Calculated properties

CoNiAl2 [P4/mmm] was studied in DFT-PBEsol, where its total magnetic moment per atom equals 0.12 μB per atom.